First-principles data

formula	system	theory	remark	log10 of the molecular desorption rate constant in s⁻¹ at 150 °C
amorphous HfO2 with 6.7 OH/nm²	tetrakis(ethylmethylamido)hafnium adsorbed on a full inhibitor layer of ethanol (bound by EtOH + OH* → C2H5O* + H2O; 5.9 per nm²), 1.19 nm² cell	transition-state theory on rev-vdW-DF2//r2SCAN+rVV10	not checked against measurements; crowded by its periodic images; one patch of a glass that a learned potential made; with estimated vibrations	11.8